YAs2P [Pm] by DFT-r2SCAN -> mean distance between the yttrium site and the 9 closest atoms 3.014 Å